Compound, System, Functional, Remark, Result
A-lanthana, "zirconium-for-lanthanum substitution paired with a hafnium-for-lanthanum substitution (Zr_La–Hf_La), charge +1, spin 1/2, about Cs symmetry, nucleus: Zr with 5 O at 2.05 to 2.16 Å, part of the defect and with the most spin", r2SCAN on HSE06 geometries, this charge is never the stable one, N↑ − N↓ in the atom's Voronoi cell 0.172 electrons
short-circuited capacitor of tetragonal P4mm PbTiO₃ (001) between a SrO-terminated SrRuO₃(001) bottom electrode and a SrO-terminated SrVO₃(001) top electrode, "17 cation planes thick, ending in TiO2, cubic perovskite SrRuO3 and cubic perovskite SrVO3 strained to fit the film, abrupt single-domain model, polarized away from the top interface, planes counted from the interface that the polarization points away from", r2SCAN+rVV10, not checked against measurements, average Bader charge of the cations in cation plane 13 2.31 e; average Bader charge of the cations in cation plane 14 1.43 e; average Bader charge of the cations in cation plane 15 2.31 e; average Bader charge of the cations in cation plane 16 1.43 e; average Bader charge of the cations in cation plane 17 2.28 e
amorphous oxide of In and Ga in the atomic ratio 1:1, "Ga atom (bonded to 4 O; 3.91 Å from the defect) at an O vacancy holding one H (charge -1; as H on metal; the missing O was bonded to 1 In and 2 Ga; nearest metals Ga at 1.6 Å, Ga at 1.6 Å, In at 2.3 Å, In at 3.4 Å and Ga at 3.6 Å)", LAK on r2SCAN geometries, "such values missed their lab check; a learned potential made the glass; metals trap two of the electrons, and in HSE06 such forms are almost never as stable as charge +1", C_Q(⁷¹Ga) 9.4 MHz
gallium phosphide, "selenium-for-phosphorus substitution (Se_P), in its lowest form at each charge", DD-r2SCAN, not checked against measurements, "defect relaxation volume in charge state +1 at EF = E_VBM 7.4 Å3; Ω_rel for q = +1 with EF at the conduction-band minimum 4.6 Å3; gradient of formation energy against tensile biaxial strain, (001) plane, charge +1, p-type limit (EF at VBM) -48 meV/%; dE_f/dε (uniaxial stress ∥ [110], tensile ε > 0, q = +1, EF = E_VBM) -24 meV/%"